Computed values

reaction PtCl2(CO)2* → PtCl2(CO)* + CO* on Si-terminated PtSi(011) (axes b < a < c) precovered with 17.7 Pt per nm², lateral cell area: 1.58 nm²
functional: RPBE//rev-vdW-DF2
remark: the surface itself rearranges; an adsorbed state may be short-lived
transition-state energy relative to the adsorbed reactant: 0.01 eV

Hf(HI)(NH)I2* → Hf(NH)I2* + HI* on Hf/N-terminated HfN(100)
functional: optB88-vdW//rev-vdW-DF2
remark: the same calculation in rev-vdW-DF2 missed its lab check; freeing the products takes more than this barrier; a reactant or product has no intact minimum
transition-state energy relative to the adsorbed reactant: 0.18 eV

reaction Ru(EtCp)(dmpd)* → Ru(CH3C(CH)CHC(CH2)CH3)(EtCp)* + H* on Ru(10-15) precovered with 5.9 CO per nm², 1.69 nm² cell, dmpd: 2,4-dimethylpentadienyl
functional: RPBE//rev-vdW-DF2
remark: the barrier may be too high, as the path starts above the reactants' lowest state; the reactant is unbound in this method, so this means little; the top lies below the separated reactants or products
transition-state energy relative to the adsorbed reactant: -0.57 eV

reaction Rh(C2H4)2(Cp)* → Rh(C2H4)(Cp)* + C2H4* on Rh(111) precovered with 5.1 O per nm², lateral cell area: 1.57 nm²
functional: RPBE//rev-vdW-DF2
remark: only an estimate, as no saddle converged
transition-state energy relative to the adsorbed reactant: 1.81 eV
ΔΔE_TS (covered − clean, each vs. gas phase): 0.02 eV

the reaction CH3N(CH)CH2* → CH3N(CH)CH* + H* on Pt(111)
functional: r2SCAN+rVV10//rev-vdW-DF2
remark: the same calculation in rev-vdW-DF2 missed its lab check
transition-state energy relative to the adsorbed reactant: 0.71 eV

reaction Ni(iPr-dad)2* → Ni(CH3CH(CH3)NCHCHNC(CH3)CH3)(iPr-dad)* + H* on Al/Ni-terminated NiAl(110) precovered with 0.6 iPr-dad per nm², 1.64 nm² cell, iPr-dad: 1,4-diisopropyl-1,4-diazabutadiene
functional: r2SCAN+rVV10//rev-vdW-DF2
remark: the same calculation in rev-vdW-DF2 missed its lab check on clean surfaces' barriers
transition-state energy relative to the adsorbed reactant: 0.51 eV
ΔΔE_TS (covered − clean, each vs. gas phase): 0.23 eV

the reaction CH3OH* → CH2OH* + H* on Mo(321) precovered with 3.6 N(CH3)2 per nm², 1.11 nm² cell
functional: r2SCAN+rVV10//rev-vdW-DF2
remark: the same calculation in rev-vdW-DF2 missed its lab check on clean surfaces' barriers
transition-state energy relative to the adsorbed reactant: 0.88 eV
reverse reaction barrier with respect to separately adsorbed products: 1.26 eV
TS energy vs. gas-phase reactant: 0.37 eV
ΔΔE_TS (covered − clean, each vs. gas phase): 0.88 eV

dissociation of adsorbed CH2NC into adsorbed CH2 and CN on Si/Ti-terminated C54-TiSi2(131) (axis setting a < b < c)
functional: r2SCAN+rVV10//rev-vdW-DF2
remark: the same calculation in rev-vdW-DF2 missed its lab check
transition-state energy relative to the adsorbed reactant: 1.01 eV

decomposition CH2OH* → CH2* + OH* on MoSi2(110) (tetragonal, Mo/Si-terminated)
functional: r2SCAN+rVV10//rev-vdW-DF2
remark: the same calculation in rev-vdW-DF2 missed its lab check
transition-state energy relative to the adsorbed reactant: 0.48 eV

reaction Ru(chd)(CO)3* → Ru(CO)3* + chd* on Al-terminated RuAl(100) precovered with 22.3 Ru per nm², 1.61 nm² cell, chd: 1,3-cyclohexadiene
functional: RPBE//rev-vdW-DF2
remark: the surface itself rearranges; may include the slab's own magnetism; the layer rearranges into a higher form than its reference, and a lower one may exist; an adsorbate's ring lies on the surface, and has nearly left its metal; it may split as it lands; the barrier may be too high, as the path starts above the reactants' lowest state; the program warned about an electronic state; the search may have missed a lower arrangement of the layer
transition-state energy relative to the adsorbed reactant: 0.14 eV

reaction AlH(N(CH3)2)2* → AlH(N(CH3)2)* + N(CH3)2* on Al-terminated Ni2Al3(10-11)
functional: RPBE//rev-vdW-DF2
transition-state energy relative to the adsorbed reactant: 0.69 eV
TS energy vs. gas-phase reactant: -1.15 eV

dissociation of adsorbed BHOC(CF3)(CHC(CF3)(O)) into adsorbed BOC(CF3)(CHC(CF3)(O)) and an adsorbed H atom on the (100) surface of Ir
functional: RPBE//rev-vdW-DF2
remark: the saddle is mainly another motion than the bond's breaking
transition-state energy relative to the adsorbed reactant: 0.22 eV

bond-breaking step that turns adsorbed CH3O into adsorbed CH3 plus oxygen adatom on Co/Si-terminated CoSi2(110)
functional: rev-vdW-DF2
remark: this method missed its lab check
transition-state energy relative to the adsorbed reactant: 1.30 eV

the reaction MoN(PF3)3* → MoN(PF3)2* + PF3* on Mo/N-terminated β-Mo2N(001)
functional: rev-vdW-DF2
remark: this method missed its lab check; the program warned about an electronic state
transition-state energy relative to the adsorbed reactant: 0.69 eV

reaction Ni(tmeda)Cl2* → Ni(tmeda)Cl* + Cl* on Ni/Si-terminated NiSi(111) precovered with 2.6 H per nm², 1.54 nm² cell, tmeda: tetramethylethylenediamine
functional: rev-vdW-DF2
remark: this method missed its lab check on clean surfaces' barriers; an adsorbed state may be short-lived
transition-state energy relative to the adsorbed reactant: 0.16 eV

the reaction Al(acac)I* → Al(acac)* + I* on Al/Cu-terminated η2-CuAl(001) (axes b < c < a), acac: acetylacetonate
functional: r2SCAN+rVV10//rev-vdW-DF2
remark: the same calculation in rev-vdW-DF2 missed its lab check; the top lies below the separated reactants or products
transition-state energy relative to the adsorbed reactant: 0.58 eV